First-principles data

Calculations on the band of the symmetric C-H stretch of CH2 bonded to C and Mo (one mode per cell) at the reacting site after the step O-MoCl4* + AlEt3 → O-MoEtCl3* + AlEt2Cl (earlier: MoCl5 binds at O-H and loses Cl as HCl) on hydroxylated (101) face of α-cristobalite SiO2 with 4.9 OH nm⁻² present as single silanols (1.6 nm² surface cell) with PBEsol (remark: not checked against measurements; another conformer than in r2SCAN+rVV10; the product may have lower forms) yield a per-cell infrared absorption intensity for light polarized normal to the surface of 0.2 km/mol.

Calculations on the band of the antisymmetric Si-H stretch of SiH3 bonded to Ge (one mode per cell) at the reacting site after the step SiH4(g) → SiH3* + H* (at two bonded surface atoms (bare Ge and bare Ge)) on otherwise H-covered Si(110) (1.3 nm² cell) with PBEsol (remark: not checked against measurements; the product may have lower forms) yield a per-cell infrared absorption intensity for light polarized normal to the surface of 0.0 km/mol.